Experiment gives Al2O3 (α (corundum), R-3c) a band gap of 9.0 eV (approximate value). θ-aluminium oxide was studied in DFT (PBEsol), where its calculated smallest direct gap equals 4.827 eV.

Pd5Re (Cmmm) (-1.2% biaxial strain in the (001) plane) was studied in HSE06 hybrid DFT, where its calculated band gap equals 0.00 eV.

Within DFT (PBEsol), VNbZrN3 (Imm2) (-0.8% biaxial strain in the (001) plane) is found to have a net moment of 0.07 μB/atom.

Within PET-OMat-S (machine-learned potential), Ba2Pt2Pd2Sb3 (I-4m2) is found to have a volume of 26.2 Å³/atom.

Within HSE06 hybrid DFT, Mg2PbSnSe2Te2 (P3m1) (-1% biaxial strain in the (0001) plane) is found to have a calculated band gap of 1.44 eV.

Zn2Pd4Sc3 (C2/m) was studied in r2SCAN meta-GGA, where its volume equals 16.8 Å³/atom.

Cd2HgS2Se (P3m1) was studied in DFT (PBEsol), where its energy of formation equals -0.46 eV/atom.

Within vdW-DF-cx, Zr2IClBr4 (Cm) (Cm order with 33% unlike pairs) (remark: doubtful: the result may owe much to the strain of another method's geometry) is found to have a calculated band gap of 0.23 eV.